- K2MgGeS4 (I-42m, #121): TASK me* 0.89 m_e
- C14H12O8S4 (P-1, #2), uniaxial strain ∥ [001]: -1%: rVV10 (remark: doubtful) me* 3.13 m_e
- In2Al5P4As3 (R3m): MGGAC me* 0.35 m_e
- sulfur(VI) oxide (P2_1/c, #14): mBEEF me* 0.83 m_e
- ordered Ga0.2Al0.8As (I-4m2, #119), [110] axis strained by +2%, remaining dimensions unchanged: PBEsol me* 0.12 m_e
- S (P-1): rev-vdW-DF2 (remark: doubtful) me* 1.05 m_e
- Sr4TiGeO8 (Cmmm): MS0 (remark: doubtful) me* 1.80 m_e
- C10H4Cl2N2S (P-1, #2): mTASK (remark: doubtful) me* 3.55 m_e
- rhombohedral Al4C3 (R-3m), +1.12% shear strain between [0001] and [11-20]: LDA (remark: doubtful) me* 0.35 m_e
- Ba3ZnP2O (P4/mmm): optB88-vdW (remark: doubtful) me* 0.45 m_e
- CaLiSeF (P4/nmm): PBEsol me* 0.42 m_e
- In2AlPAs2 (P3m1), at 6 GPa: r2SCAN (remark: doubtful) me* 0.10 m_e